r2SCAN run on BCo2Fe2Sm (Cmm2) (remark: 36% if the elements aren't told apart) finished: proportion of the equilibrium particle surface occupied by the dominant facet type = 19 %
r2SCAN run on C4NbScZr2 (Cmmm) (remark: 100% if the elements aren't told apart) finished: proportion of the equilibrium particle surface occupied by the dominant facet type = 67 %
r²SCAN+rVV10 run on SnTb5Te4 (I4/m) (remark: 91% if the elements aren't told apart) finished: proportion of the equilibrium particle surface occupied by the dominant facet type = 56 %
r2SCAN run on GaGeY2 (P21/m) (remark: 66% if the elements aren't told apart) finished: proportion of the equilibrium particle surface occupied by the dominant facet type = 33 %
r2SCAN run on N3Sc2Zr (Immm) (remark: 100% if the elements aren't told apart) finished: proportion of the equilibrium particle surface occupied by the dominant facet type = 67 %
r2SCAN run on Ta4Tc (R-3m) (remark: 60% if the elements aren't told apart) finished: proportion of the equilibrium particle surface occupied by the dominant facet type = 32 %
r2SCAN run on B3Ca5FO9 (Cm) finished: proportion of the equilibrium particle surface occupied by the dominant facet type = 36 %
r²SCAN+rVV10 run on FeGaMn4 (C2/m) (remark: 47% if the elements aren't told apart) finished: proportion of the equilibrium particle surface occupied by the dominant facet type = 25 %